{"compound": "ordered Zr₀.₅Ti₀.₅Si₂", "space_group": "F222", "system": "(010) biaxial strain, ε = +1.6%", "method": "DFT-PBEsol", "DOS near EF (about ±0.2 eV) [states/eV per atom]": 0.361, "strain energy [meV/atom]": 9.255, "⟨σ∥⟩ (tension positive) [GPa]": 6.286}
{"compound": "cubic barium metatitanate", "method": "DFT-HSE06", "calculated lowest direct bandgap [eV]": 3.234, "expt.": "band gap = 3.41 eV (thermal gap from high-temperature equilibrium conductivity (above 600 C), conductivity minimum vs PO2)"}
{"compound": "Se1 Sn1 Te1 Zn1", "space_group": "P3m1", "method": "PET-MAD-S 1.6 (machine-learned potential)", "remark": "without LO-TO splitting", "maximum zone-center phonon frequency (no LO-TO splitting) [cm^-1]": 196}
{"compound": "RhCo", "space_group": "Cmmm", "method": "DFT (LDA)", "unit cell dimension a [Å]": 2.627, "b-axis length [Å]": 4.377, "cell parameter along the c axis [Å]": 4.228, "ρ [g/cm^3]": 11.05, "average distance from each atom to its closest neighbor [Å]": 2.489, "minimum nearest-neighbour distance for Rh [Å]": 2.489}
{"compound": "Au1 Co1 Cu2 Sn4", "space_group": "P3m1", "method": "DFT-PBEsol", "DOS near EF (about ±0.2 eV) [states/eV per atom]": 0.442}
{"compound": "C2 Hf1 Si1 Ta2", "space_group": "P3̄m1", "method": "DFT-PBEsol", "DOS near EF (about ±0.2 eV) [states/eV per atom]": 0.580}
{"compound": "ordered PdSn₀.₅Ge₀.₅", "space_group": "Pmn2₁", "system": "uniaxially strained by -2% along [100]", "method": "DFT-r2SCAN", "DOS near EF (about ±0.2 eV) [states/eV per atom]": 0.232, "strain energy [meV/atom]": 1.341, "σ (uniaxial, tension positive) [GPa]": -1.054}
{"compound": "Al1 B1 N1 P1", "space_group": "P6̄m2", "method": "PBEsol+D3", "atomic volume [Å³/atom]": 15}
{"compound": "Co1 Ta1", "space_group": "Pm3̄m", "method": "DFT-r2SCAN", "remark": "not the ground state", "C12 [GPa]": 161.5, "C44 [GPa]": 106.7, "maximum local spin moment [Bohr magnetons]": 1.669, "Poisson's ratio (Voigt–Reuss–Hill average)": 0.305}
{"compound": "As5 Ga4 In2 P1", "space_group": "Pm", "system": "(001) biaxial strain, ε = +0.8%", "method": "PET-MAD-S 1.6 (machine-learned potential)", "strain energy [meV/atom]": 1.356, "⟨σ∥⟩ (tension positive) [GPa]": 1.094}
{"compound": "ordered Ga₀.₇₅Al₀.₂₅Sb₀.₂₅P₀.₂₅As₀.₅", "space_group": "Pm", "system": "(001) biaxial strain, ε = -0.75%", "method": "DFT-PBEsol", "strain energy [meV/atom]": 1.312, "⟨σ∥⟩ (tension positive) [GPa]": -1.108}
{"compound": "Mg1 Mn1 Se2", "space_group": "R3m", "method": "MACE-MPA-0 (machine-learned potential)", "remark": "not the ground state", "atomic volume [Å³/atom]": 27}
{"compound": "Ni3 O6 Sb1", "space_group": "R3", "method": "PBE+U", "magnetic moment per atom [μB/atom]": 0.5}
{"compound": "spinel cadmium thioindate", "method": "DFT-PBEsol", "formation enthalpy [eV per atom]": -0.7}
{"compound": "ordered W₀.₆Mo₀.₄N", "space_group": "P6̄m2", "method": "PET-MAD-S 1.6 (machine-learned potential)", "compression modulus [GPa]": 315}
{"compound": "Sc2 Se2 Te1", "system": "two-dimensional crystal, in-plane εxx = εyy = +2.4%", "method": "DFT-PBEsol", "average distance from each atom to its closest neighbor [Å]": 2.698, "thickness between the outermost atoms [Å]": 6.274, "shortest bond length from Se to its first coordination sphere [Å]": 2.616, "distance from Se to its farthest first-shell neighbor [Å]": 2.616}
{"compound": "γ-Si3N4", "space_group": "Fd-3m", "system": "at 8 GPa", "method": "revPBE", "electron effective mass m* [m0]": 0.38, "expt.": "Si3N4 (amorphous): electron mass = 0.5 m_e (film, approximate value)"}
{"compound": "wurtzite gallium monoarsenide", "method": "DFT-PBEsol", "minimum optical phonon frequency ω_min at the Γ point (imaginary modes negative) [cm^-1]": 56.75}
{"compound": "zinc germanium dinitride", "space_group": "R3m", "method": "PBE+D3(BJ)", "C44 [GPa]": 68.44}
{"compound": "Cd1 Cu1 S1 Se1", "space_group": "R3m", "method": "SevenNet-0 (machine-learned potential)", "atomic volume [Å³/atom]": 19}
{"compound": "Sn3ReS8", "space_group": "P-6m2", "system": "on the lattice of Mo3ReS8", "method": "PBE+D3(BJ)", "remark": "doubtful", "maximum local spin moment [Bohr magnetons]": 0.344}
{"compound": "ilmenite-type magnesium metastannate", "system": "under 2.5 GPa pressure", "method": "TASK", "electron effective mass m* [m0]": 0.39}
{"compound": "Al2TeSe", "space_group": "R3m", "method": "PBE+D3(BJ)", "remark": "without LO-TO splitting", "maximum zone-center phonon frequency (no LO-TO splitting) [cm^-1]": 446}
{"compound": "Co2 Cu4 Ni1 Pt1", "space_group": "P4mm", "method": "DFT (LDA)", "calculated Eg [eV]": 0.0}